{"compound": "4H-SiC", "space_group": "P63mc", "system": "vacancy of Si next to interstitial H, 4H polytype, charge 0, spin 3/2, on the hexagonal site of Si, about C3v symmetry, nucleus: C with 3 Si at 1.84 to 1.85 Å, with the most spin, mean of 3 alike", "method": "HSE06", "remark": "a state with opposed spins is lower; not HSE06's ground state", "A_iso(¹³C) [MHz]": 32.9, "b(¹³C) (where A∥ = a + 2b) [MHz]": 21.4, "atomic spin population (Voronoi partitioning) [electrons]": 0.737, "s-orbital spin population in the atom's PAW sphere [electrons]": 0.026, "site-projected net spin of p character (PAW sphere) [electrons]": 0.365}
{"compound": "cubic diamond (C)", "system": "Cl_C, charge -1, spin 1, about C2v symmetry, nucleus: C with 4 C at 1.53 to 1.55 Å, 2.33 Å from the atom with the most spin, mean of 4 alike", "method": "DD-PBE0 on HSE06 geometries", "A_iso(¹³C) [MHz]": 18.4, "b(¹³C) (where A∥ = a + 2b) [MHz]": 1.42, "atomic spin population (Voronoi partitioning) [electrons]": 0.029}
{"compound": "sapphire (Al2O3)", "system": "C_O–N_O complex, charge +2, spin 1/2, about C1 symmetry, nucleus: C with 1 N at 1.41 Å, 1 O at 1.49 Å and 3 Al at 2.14 to 2.26 Å, part of the defect and with the most spin", "method": "PBEsol on HSE06 geometries", "A_iso(¹³C) [MHz]": 70.1, "b(¹³C) (where A∥ = a + 2b) [MHz]": 54.6, "atomic spin population (Voronoi partitioning) [electrons]": 0.498}